Y₃O₄Br (Cmcm), Cl(O), Wyckoff 4c, x = 0, y = 0.57, z = 0.25 by r2SCAN with HSE06 band edges (remark: further charges may be stable) => ZPL energy for hole capture by the 0 charge state 4.87 eV, Franck–Condon relaxation energy on hole trapping by the 0 charge state 1.32 eV, PL peak position for radiative hole capture by the 0 charge state 3.54 eV, full width at half maximum of the emission band at 300 K for hole capture at charge 0 0.66 eV
FePS (P21/c), Cl on S's site by r2SCAN with HSE06 band edges => ZPL energy for hole capture by the 0 charge state 0.74 eV, Franck–Condon relaxation energy on hole trapping by the 0 charge state 0.17 eV, mean phonon energy ħω for hole capture at q = 0 41 meV, lower bound on the Huang–Rhys factor S for hole capture in charge state 0 4.1, classical barrier for nonradiative hole capture in charge state 0 0.49 eV, PL peak position for radiative hole capture by the 0 charge state 0.57 eV
K₂LiAlP₂ (Ibam), V(P) by r2SCAN with HSE06 band edges => ZPL energy for hole capture by the 0 charge state 1.85 eV, Franck–Condon relaxation energy on hole trapping by the 0 charge state 0.29 eV, mean phonon energy ħω for hole capture at q = 0 30 meV, lower bound on the Huang–Rhys factor S for hole capture in charge state 0 9.6, classical barrier for nonradiative hole capture in charge state 0 2.13 eV, PL peak position for radiative hole capture by the 0 charge state 1.56 eV
Ag2VO2(AsO4) (P-1), Gd on Ag's site, site 2i at 0.11 0.39 0.21 by r2SCAN with HSE06 band edges (remark: further charges may be stable) => ZPL energy for hole capture by the +1 charge state 1.90 eV, Franck–Condon relaxation energy on hole trapping by the +1 charge state 0.54 eV, mean phonon energy ħω for hole capture at q = +1 70 meV, classical barrier for nonradiative hole capture in charge state +1 0.85 eV, PL peak position for radiative hole capture by the +1 charge state 1.36 eV, full width at half maximum of the emission band at 300 K for hole capture at charge +1 0.49 eV
parawollastonite (CaSiO3) (P21/c), Cl on O's site, site 4e at 0.24 0.63 0.01 by r2SCAN with HSE06 band edges => ZPL energy for hole capture by the -1 charge state 4.84 eV, Franck–Condon relaxation energy on hole trapping by the -1 charge state 1.70 eV, PL peak position for radiative hole capture by the -1 charge state 3.13 eV, full width at half maximum of the emission band at 300 K for hole capture at charge -1 0.84 eV
Y₆SeO₁₂ (R-3), C(O), 18f site, fractional coordinates 0.03, 0.23, 0.4 by r2SCAN with HSE06 band edges (remark: further charges may be stable) => ZPL energy for hole capture by the +3 charge state 1.97 eV, Franck–Condon relaxation energy on hole trapping by the +3 charge state 1.26 eV, mean phonon energy ħω for hole capture at q = +3 50 meV, lower bound on the Huang–Rhys factor S for hole capture in charge state +3 25.3, classical barrier for nonradiative hole capture in charge state +3 0.10 eV, PL peak position for radiative hole capture by the +3 charge state 0.71 eV
CuSi₂P₃ (Cc), Cu-site vanadium by r2SCAN with HSE06 band edges => ZPL energy for hole capture by the 0 charge state 0.77 eV, Franck–Condon relaxation energy on hole trapping by the 0 charge state 0.08 eV, PL peak position for radiative hole capture by the 0 charge state 0.69 eV, full width at half maximum of the emission band at 300 K for hole capture at charge 0 0.15 eV
delafossite AgScO₂ (R-3m), Scᵢ by r2SCAN with HSE06 band edges => ZPL energy for hole capture by the +2 charge state 2.15 eV, Franck–Condon relaxation energy on hole trapping by the +2 charge state 0.56 eV, mean phonon energy ħω for hole capture at q = +2 45 meV, lower bound on the Huang–Rhys factor S for hole capture in charge state +2 12.6, classical barrier for nonradiative hole capture in charge state +2 1.11 eV, PL peak position for radiative hole capture by the +2 charge state 1.58 eV